DFT results

| crystal | symmetry | system | theory | remark | result |
|---|---|---|---|---|---|
| gas-phase reaction SiMe2Cl2 + NH3 → SiMeCl2(NH2) + CH4 | - | - | PBE0-D3(BJ) | - | heat of reaction at 298 K (ΔH, negative if exothermic) -54.4 kJ mol⁻¹; ΔrS(298 K, 1 bar) 3 J/(mol K) |
| epsilon-Au3In | - | a < b setting | PBEsol | not checked against measurements | Fermi surface area (both spin channels included) 32.7 Å⁻²; Fermi velocity averaged over the Fermi surface 12.3 ×10⁵ m/s; N(EF) 0.309 states/(eV atom) |
| gaseous Al(iPr)Cl | - | name: chloro(isopropyl)aluminium | binary-encounter-Bethe (BEB) theory on Hartree-Fock orbitals with an ωB97M-V threshold | not checked against measurements | peak total electron-impact ionisation cross-section 14.5 Å²; electron energy at the ionization cross section maximum 68 eV |
| wurtzite GaN | P63mc | vacancy of Ga next to interstitial H, charge +1, spin 3/2, about Cs symmetry, nucleus: Ga with 4 N at 1.93 to 1.94 Å, 1.94 Å from the atom with the most spin, mean of 2 alike, the higher in isotropic coupling's size of 2 such | HSE06 | a state with opposed spins is lower; the ground state is unsure; the isotropic part lacks core polarization | ⁶⁹Ga A-tensor eigenvalue of least magnitude -35.0 MHz; ⁶⁹Ga principal hyperfine coupling constant (second largest in magnitude) -35.3 MHz; largest-magnitude principal value of the ⁶⁹Ga hyperfine tensor -36.3 MHz |